Within PBE, a (10-10)-oriented NbReSi surface in P-62m, No. 189 (film 11.9 angstroms in thickness) is found to have a mean nearest-neighbour distance of 2.525 Å, a slab thickness between the outermost nuclei of 10.29 Å and a closest atom–atom distance of 2.369 Å.
a (10-10)-oriented AgNiSn2 surface in P-3m1, No. 164 (film 10.8 angstroms in thickness) was studied in PBE, where its WF equals 4.3 eV.
Within PBE0@PBE, a (110)-oriented ordered GaSe0.5S0.5 surface in Pmn21, No. 31 (film 10.4 angstroms in thickness) is found to have an E_vac − E_CBM of 3.5 eV.
cubic calcium difluoride was studied in WC (remark: doubtful: it includes the strain energy of another functional's geometry), where its enthalpy of formation equals -3.9 eV/atom. Measurements on it find a formation enthalpy of -1215 kJ/mol (298.15 K).
Within PW91, Ga2AlAs3 in Imm2, No. 44 is found to have a calculated band-gap energy of 0.7 eV.
Ge3Si3N8 in Cc was studied in PET-OMat-S (machine-learned potential), where its G_H equals 111.5 GPa and its E_Hill equals 280.1 GPa.
Within r2SCAN, PtPdSe4 in P2/m is found to have a DOS within ~0.4 eV of E_F of 0.322 states/eV per atom.
Within PBEsol, a neutral vacancy on the tin sublattice in Mg2SnSiAs4 in C2, No. 5 (biaxial ε_∥ = -3% on (110), 32 atoms/cell) (remark: doubtful: the moment doesn't fit the electron count, so bands are partly filled on this k-mesh) is found to have a net spin magnetisation per cell of 1.462 μB and a largest local spin magnetic moment μ_spin of 0.153 μB.
An aluminum atom occupying a silicon lattice site (site 4 of 7) in ordered Ge0.125Si0.875 in Cm, No. 8 (x_Al = 1.59%) was studied in r2SCAN, where its a-axis length equals 12.84 Å, its b lattice parameter equals 3.871 Å, its length of lattice vector c equals 6.706 Å, its mean dopant-site bond length (CN = 4) equals 2.429 Å and its relative change in volume per atom equals 0.372 %.
HfZrC2 in P4/nmm was studied in PBE, where its calculated band-gap energy equals 0.0 eV.
The (001) surface of rock-salt SrO in Fm-3m (15.6 Å film) was studied in PBEsol (remark: doubtful: it includes the strain energy of another functional's geometry), where its specific surface energy equals 0.6 J/m².
Within MACE-MPA-0 (machine-learned potential), a neutral vacancy on the silicon sublattice (site 1 of 2) in PbSiC2 in P3m1, No. 156 (32-atom host supercell, chemical potentials taken from the elemental phases) is found to have a defect formation enthalpy ΔH_f of 5.4 eV.
Within LDA, an aluminum atom occupying a tin lattice site in zeta′-Au5Sn in R32, No. 155 (1 out of 4) is found to have an a-axis length of 4.988 Å, a length of lattice vector c of 14.38 Å, a mean dopant-site bond length (CN = 12) of 2.839 Å and a relative change in volume per atom of -1.601 %.
FeSnAs in Pmn21, No. 31 was studied in revPBE, where its calculated band-gap energy equals 0.0 eV.
Within PBEsol, a (110)-oriented zinc-blende gallium monoarsenide surface (film 10.1 angstroms in thickness) is found to have an E_vac − E_CBM of 4.3 eV. When it is measured, the electron affinity is 4.07 eV (single crystal, (110) face, photoelectric threshold minus gap).
Within r2SCAN, LaLuF6 in P2/m, No. 10 is found to have a calculated widest band gap in the vicinity of the Fermi level of 7.095 eV and a calculated highest occupied to lowest unoccupied eigenvalue gap of 7.095 eV.
A neutral vacancy on the nickel sublattice in fluorite-type nickel disilicide (Si-rich case, periodic cell with 24 atoms) was studied in SCAN (remark: doubtful: it includes the strain energy of another functional's geometry), where its defect formation enthalpy ΔH_f equals 1.4 eV.
Within r2SCAN, TiHfCN in R3m, No. 160 is found to have an a-axis length of 3.144 Å and a length of lattice vector c of 15.36 Å.
An indium atom occupying a zinc lattice site in Zn4SnSiO8 in I-4, No. 82 (1 out of 8) was studied in AM05, where its calculated widest band gap in the vicinity of the Fermi level equals 1.403 eV and its calculated highest occupied to lowest unoccupied eigenvalue gap equals 0.000 eV.
Within MACE-MPA-0 (machine-learned potential), a (11-20)-oriented ordered Cd0.5Zn0.5O surface in P3m1, No. 156 (film 10.1 angstroms in thickness) is found to have a specific surface energy of 0.6 J/m².
Within MACE-MPA-0 (machine-learned potential), Ga2AlInO6 in R3, No. 146 is found to have a G_H of 82.62 GPa, an E_Hill of 215.9 GPa, a maximum phonon frequency at Γ (simulation cell) of 644.2 1/cm, an energy relative to the composition-weighted average of GaAlO3 and GaInO3 in their R3c forms of 19.31 meV per atom, a ν_VRH of 0.307 and a polycrystalline longitudinal sound velocity of 7.014 km/s.
Sn2SiGe3 in P3m1, No. 156 was studied in PBEsol (remark: doubtful), where its DOS within ~0.2 eV of E_F equals 0.058 states/eV per atom.
Within PBE, a magnesium atom occupying a cadmium lattice site (site 2 of 2) in Cd2InVAs4 in I-4, No. 82 (1 out of 8) is found to have an a-axis length of 6.090 Å, a length of lattice vector c of 11.71 Å, a mean dopant-site bond length (CN = 4) of 2.643 Å and a relative change in volume per atom of -0.369 %.
lime (CaO) was studied in PBEsol, where its a-axis length equals 4.776 Å, its density ρ equals 3.419 g cm⁻³, its mean nearest-neighbour distance equals 2.388 Å and its mean nearest-neighbour (NN) distance of oxygen for a coordination number of 6 equals 2.388 Å. In the lab, it shows a = 4.811 Å (cubic) and a density of 3.34 g/cm³ (cubic, 298 K).
An iron atom occupying a copper lattice site in TiCuAl4 in Cmmm, No. 65 (1 out of 4) was studied in PBE (remark: doubtful: it includes the strain energy of another functional's geometry), where its substitutional energy equals -0.7 eV.
Within PBEsol, BiVO4 in P4/nbm is found to have an enthalpy of formation of -2.0 eV/atom.
Within r2SCAN, a (110)-oriented chalcopyrite AISe surface (film 8.6 angstroms in thickness) is found to have an E_vac − E_CBM of 4.5 eV.
Within PBEsol, a neutral Te vacancy (next to 1 Cd and 3 Hg) in Cd3HgSe2Te2 in P3m1 (32-atom cell) is found to have an average outward movement of the atoms coordinating the defect site of -0.351 Å and a maximum host-atom displacement of 0.739 Å.
Ga substituting for Hg in CdHgTe2 in P3m1 (1 in 9) was studied in LDA (remark: doubtful), where its substitutional energy equals 0.2 eV.
AsPTe3 in C2/m, No. 12 was studied in PET-OMAD-S+D3(BJ) (machine-learned potential), where its V/N equals 24 Å³/atom.
Within PBE, a (001)-oriented baddeleyite-type titanium(IV) oxide surface in P21/c, No. 14 (film 5.0 angstroms in thickness) is found to have a mean nearest-neighbour distance of 1.817 Å, a slab thickness between the outermost nuclei of 4.217 Å and a closest atom–atom distance of 1.784 Å.
Within PBEsol, Li4Ge2Se5S in P1 (remark: doubtful: it includes the strain energy of another functional's geometry) is found to have an energy relative to the composition-weighted average of Li2GeS3 and Li2GeSe3 in their Cc forms of 10.06 meV per atom.